Simulation summary

CoCuIn (I4mm), at 12 GPa
functional: DFT-r2SCAN
density of states within about 0.2 eV of the Fermi level: 0.457 states/eV per atom
mean Fermi velocity: 4.108 10⁵ m/s